Formula & System & Functional & Remark & Result \\
\hline
non-crystalline Ga-Zn oxide of metal composition Ga:Zn = 5:1 & O atom (bonded to 3 Ga at 1.85 to 2.01 Å), defect-free, melt-quenched sample 8 & r²SCAN with semicore states & such values missed their lab check; a learned potential made the glass & ¹⁷O quadrupole coupling constant (C_Q) 5.67 MHz \\
amorphous phase of InGaZnO4 (270 K/ps quench) & O atom (bonded to 2 In, 1 Ga and 1 Zn; 2.78 Å from the defect) at an O vacancy with one H 3.5 Å away (charge -1; as H on metal; the missing O was bonded to 1 In and 3 Zn; the metals nearest to the vacant site are In at 1.6 Å, In at 1.8 Å, Zn at 2.0 Å, Zn at 3.6 Å and In at 3.9 Å) & r²SCAN & such values missed their lab check; a learned potential made the glass; metals trap two of the electrons, and in HSE06 such forms are almost never as stable as charge +1; includes a lasting rearrangement of the glass; the sign means little, as η is near 1 & ¹⁷O quadrupole coupling constant (C_Q) 3.42 MHz; quadrupolar asymmetry parameter ηQ 0.99 \\
Ga2O3 in the amorphous phase & O atom (bonded to 3 Ga; 2.77 Å from the defect) at an O vacancy (charge 0; the missing O was bonded to 3 Ga; nearest metals Ga at 1.5 Å, Ga at 1.6 Å, Ga at 2.1 Å, Ga at 3.2 Å and Ga at 3.4 Å) & HSE06 on r²SCAN geometries & such values missed their lab check; a learned potential made the glass & ¹⁷O quadrupole coupling constant (C_Q) 4.99 MHz \\
non-crystalline Ga-Zn oxide of metal composition Ga:Zn = 1:2 & O atom (bonded to 2 Ga and 2 Zn at 1.84 to 2.30 Å), defect-free, melt-quenched sample 6 & LAK on r²SCAN geometries & such values missed their lab check; a learned potential made the glass & ¹⁷O quadrupole coupling constant (C_Q) 2.75 MHz \\
amorphous In-Ga oxide (In:Ga = 1:5) & O atom (bonded to 1 In and 2 Ga at 1.85 to 2.16 Å), defect-free, quenched sample 6 & r²SCAN with semicore states & such values missed their lab check; a learned potential made the glass & ¹⁷O quadrupole coupling constant (C_Q) 5.50 MHz \\
amorphous multicomponent oxide with In, Ga and Zn cations in a mole ratio of 3:1:1 & O atom (bonded to 1 In, 1 Ga and 1 Zn; 2.67 Å from the defect) at an O vacancy (charge +2; the missing O was bonded to 2 In and 2 Zn; nearest metals In at 2.0 Å, In at 2.2 Å, Zn at 2.6 Å, Zn at 2.9 Å and Zn at 3.1 Å) & HSE06 on r²SCAN geometries & such values missed their lab check; a learned potential made the glass; includes a lasting rearrangement of the glass & ¹⁷O quadrupole coupling constant (C_Q) 6.06 MHz \\
amorphous In-Ga-Zn oxide (In:Ga:Zn = 2:3:1) & O atom (neighbours Ga at 1.94 Å (which has 5 O), In at 2.12 Å (6 O), Ga at 2.14 Å (5 O), In at 2.25 Å (5 O); 3.74 Å from the defect) at an O vacancy holding one H (charge +1; as H on metal; the missing O was bonded to 1 In and 2 Ga; nearest metals Ga at 1.8 Å, In at 2.2 Å, Ga at 2.5 Å, Ga at 3.4 Å and Ga at 3.8 Å) & HSE06 on r²SCAN geometries & such values missed their lab check; a learned potential made the glass; the sign means little, as η is near 1 & ¹⁷O quadrupole coupling constant (C_Q) -2.57 MHz; quadrupolar asymmetry parameter ηQ 0.99 \\
amorphous multicomponent oxide with In, Ga and Zn cations in a mole ratio of 3:2:1 & O atom (bonded to 1 In and 2 Ga; 2.65 Å from the defect) at interstitial H (charge +1; as a hydroxyl; nearest metals Ga at 2.2 Å, Ga at 2.4 Å, Zn at 2.5 Å, In at 3.0 Å and In at 3.0 Å) & r²SCAN & such values missed their lab check; a learned potential made the glass & ¹⁷O quadrupole coupling constant (C_Q) 6.28 MHz; quadrupolar asymmetry parameter ηQ 0.21 \\